According to r2SCAN+rVV10 with HSE06 band edges, cubic KBr(100)/tetragonal MnF₂(110) has a hole barrier from the film into the substrate of 0.0897 eV and an electron barrier from the substrate into the film of 0.788 eV.
According to r2SCAN+rVV10 with HSE06 band edges, hexagonal BN(0001)/hexagonal MoTe₂(0001) has a hole barrier from the film into the substrate of -2.27 eV and an electron barrier from the substrate into the film of 2.04 eV.
At the r2SCAN+rVV10 with HSE06 band edges level, cubic NaCl(100)/tetragonal HgCdTe₂(100) [zincblende (110)] shows a hole barrier from the film into the substrate of -2.24 eV and an electron barrier from the substrate into the film of 4.01 eV.
At the r2SCAN+rVV10 with HSE06 band edges level, tetragonal SnO₂(100)/cubic CdTe(110) shows a hole barrier from the film into the substrate of -2.52 eV and an electron barrier from the substrate into the film of -0.958 eV.
At the r2SCAN+rVV10 with HSE06 band edges level, cubic Li₂S(110)/cubic BaO(100) shows a hole barrier from the film into the substrate of 0.207 eV and an electron barrier from the substrate into the film of 1.30 eV.
At the r2SCAN+rVV10 with HSE06 band edges level, P31c Si3N4(10-10) on F-43m ZnS(110) shows a hole barrier from the film into the substrate of -0.496 eV and an electron barrier from the substrate into the film of 2.24 eV.
At the r2SCAN+rVV10 with HSE06 band edges level, Fm-3m MgO(100) on F-43m SiC(110) shows a hole barrier from the film into the substrate of -2.02 eV and an electron barrier from the substrate into the film of 2.45 eV. When the interface of MgO with SiC (4H) is measured, the valence band offset is 3.65 eV (in size, 8 degree miscut substrate, photoemission) and the conduction band offset is 0.92 eV (in size, 8 degree miscut substrate, photoemission).
According to r2SCAN+rVV10 with HSE06 band edges, orthorhombic Pb₂OClF(001)/orthorhombic Cs₂S₃(110) has a hole barrier from the film into the substrate of -2.14 eV and an electron barrier from the substrate into the film of -1.22 eV.
According to r2SCAN+rVV10 with HSE06 band edges, P-1 Bi4O7(010) on P63mc CdSe(11-20) has a hole barrier from the film into the substrate of -0.999 eV and an electron barrier from the substrate into the film of -0.365 eV.
According to r2SCAN+rVV10 with HSE06 band edges, cubic NaBr(110)/tetragonal InGaAs₂(100) [zincblende (110)], coincidence cell 2 has a hole barrier from the film into the substrate of -2.82 eV and an electron barrier from the substrate into the film of 1.96 eV.
According to r2SCAN+rVV10 with HSE06 band edges, Fm-3m Li2S(110) on I-42d ZnSiAs2(110) has a hole barrier from the film into the substrate of -2.48 eV and an electron barrier from the substrate into the film of 0.153 eV.
At the r2SCAN+rVV10 with HSE06 band edges level, antifluorite Mg₂Si(110)/rhombohedral RbLaO₂(101̄4) shows a hole barrier from the film into the substrate of 2.89 eV and an electron barrier from the substrate into the film of -1.32 eV.
At the r2SCAN+rVV10 with HSE06 band edges level, P3121 GeO2(01-11) on Pmc21 ScAlN2(110) [wurtzite (10-10)], fit 3 shows a hole barrier from the film into the substrate of -1.53 eV and an electron barrier from the substrate into the film of -0.305 eV.
According to r2SCAN+rVV10 with HSE06 band edges, spinel ZnRh₂O₄(111)/1:2 ordered perovskite Ba₃MgNb₂O₉(0001) has a hole barrier from the film into the substrate of 1.51 eV and an electron barrier from the substrate into the film of 0.183 eV.
At the r2SCAN+rVV10 with HSE06 band edges level, Fm-3m CaO(100) on F-43m GaP(100) shows a hole barrier from the film into the substrate of -2.80 eV and an electron barrier from the substrate into the film of 0.301 eV.
At the r2SCAN+rVV10 with HSE06 band edges level, cubic TiPtSn(110)/hexagonal BN(0001) shows a hole barrier from the film into the substrate of 2.49 eV and an electron barrier from the substrate into the film of -1.82 eV.
According to r2SCAN+rVV10 with HSE06 band edges, tetragonal AlInAs₂(001) [zincblende (100)]/cubic Si(100) has a hole barrier from the film into the substrate of -0.555 eV and an electron barrier from the substrate into the film of -0.273 eV.
At the r2SCAN+rVV10 with HSE06 band edges level, tetragonal TeO₂(101)/rhombohedral SrNiF₆(112̄0) shows a hole barrier from the film into the substrate of 2.51 eV and an electron barrier from the substrate into the film of 2.80 eV.
At the r2SCAN+rVV10 with HSE06 band edges level, Pm-3m TlBr(100) on P-3m1 CaCd2Sb2(0001) shows a hole barrier from the film into the substrate of -1.64 eV and an electron barrier from the substrate into the film of -0.368 eV.
At the r2SCAN+rVV10 with HSE06 band edges level, rock-salt KF(100)/rhombohedral RbNdS₂(101̄1), coincidence cell 3 (remark: 4f levels left out) shows a hole barrier from the film into the substrate of -2.68 eV and an electron barrier from the substrate into the film of 2.64 eV.
According to r2SCAN+rVV10 with HSE06 band edges, orthorhombic BaCeO₃(001)/SiC(110) [F4̄3m] has a hole barrier from the film into the substrate of -1.69 eV and an electron barrier from the substrate into the film of -0.0199 eV.
According to r2SCAN+rVV10 with HSE06 band edges, hexagonal ZnO(101̄0)/rhombohedral MgTiO₃(011̄2), coincidence cell 2 has a hole barrier from the film into the substrate of 0.929 eV and an electron barrier from the substrate into the film of -1.82 eV.
At the r2SCAN+rVV10 with HSE06 band edges level, rock-salt KF(100)/orthorhombic CsPbBr₃(010) shows a hole barrier from the film into the substrate of -3.45 eV and an electron barrier from the substrate into the film of 3.28 eV.
According to r2SCAN+rVV10 with HSE06 band edges, rock-salt MgO(100)/cubic YNiBi(100) has a hole barrier from the film into the substrate of -3.70 eV and an electron barrier from the substrate into the film of 2.77 eV.
At the r2SCAN+rVV10 with HSE06 band edges level, cubic YN(100)/rhombohedral SrZrN₂(101̄4) shows a hole barrier from the film into the substrate of 0.0607 eV and an electron barrier from the substrate into the film of -0.0219 eV.
According to r2SCAN+rVV10 with HSE06 band edges, cubic KMgF₃(100)/cubic BaO(100) has a hole barrier from the film into the substrate of -3.96 eV and an electron barrier from the substrate into the film of 2.61 eV.
At the r2SCAN+rVV10 with HSE06 band edges level, cubic BaS(100)/cubic CdTe(100) shows a hole barrier from the film into the substrate of -1.33 eV and an electron barrier from the substrate into the film of 0.448 eV.
According to r2SCAN+rVV10 with HSE06 band edges, antifluorite K₂Te(111)/orthorhombic Ta₃N₅(110) has a hole barrier from the film into the substrate of 0.427 eV and an electron barrier from the substrate into the film of 0.973 eV.
According to r2SCAN+rVV10 with HSE06 band edges, Pmc21 AlGaN2(110) [wurtzite (10-10)] on P42/mnm MnF2(100), fit 2 has a hole barrier from the film into the substrate of -0.339 eV and an electron barrier from the substrate into the film of -0.768 eV.
According to r2SCAN+rVV10 with HSE06 band edges, cubic BaF₂(110)/cubic SiGe(110), coincidence cell 2 has a hole barrier from the film into the substrate of -4.83 eV and an electron barrier from the substrate into the film of 3.00 eV.
According to r2SCAN+rVV10 with HSE06 band edges, tetragonal Ba₂PbO₄(001)/tetragonal Ba₂SnO₄(001) has a hole barrier from the film into the substrate of 0.248 eV and an electron barrier from the substrate into the film of -1.76 eV.
According to r2SCAN+rVV10 with HSE06 band edges, hexagonal ZnO(112̄0)/olivine-type Ca₂GeO₄(010), coincidence cell 2 has a hole barrier from the film into the substrate of 1.11 eV and an electron barrier from the substrate into the film of -1.82 eV.